Li2WSe4 in I-4 by r²SCAN+rVV10 => magnetization M 0.00 μB per atom